DFT results

When a surface W atom (bonded to 10 W, and to F of the adsorbate; level with the adsorbate-free surface's top heavy atom; one of 4 alike) beside the adsorbed product of the step WF6 → WF5* + F* on clean W(110) (adsorption density 0.88 nm⁻²) is calculated with PBEsol ΔSCF on r2SCAN+rVV10 geometries (remark: its lab check passed, but had no case like this; the product may have lower forms), the tungsten 4f7/2 electron binding energy below the Fermi level after calibration against a single experimental peak is 31.43 eV and the W 4f7/2 BE shift from the substrate signal is 0.04 eV.